First-principles data

1. the reaction Rh(C2H4)(CO)2* → Rh(CO)2* + C2H4* on Al/Rh-terminated RhAl(110): r2SCAN+rVV10//rev-vdW-DF2 (remark: this method puts whole depositions too far uphill) reaction energy (each species adsorbed separately) -0.19 eV
2. the gas-phase reaction Te(OEt)2 + H2O → Te(OH)(OEt) + EtOH: ωB97M(2)//PBE0-D3(BJ) (remark: not checked against measurements) reaction enthalpy at 298 K 13.6 kJ/mol
3. gas-phase negative ion formation via e⁻ + WHCl → WCl⁻ + H: CCSD(T)//ωB97X-D3(BJ) (remark: not checked against measurements) thermochemical threshold energy at 0 K 1.29 eV
4. Co(0001) (clean surface), N atom (in C6H18N3Si; bonded to 2 C and Si) of reacted SiH(NMe2)3 (split into C6H18N3Si (on Co) and H (on Co)), adsorbed at a surface density of 1.19 × 10¹⁴ per cm²: r2SCAN ΔSCF on r2SCAN+rVV10 geometries (remark: its lab check passed, but had no case like this; other products may be lower; the hole is probably overscreened in this small cell) core-level N 1s binding energy (from the Fermi level, calibrated to one measured line) 398.44 eV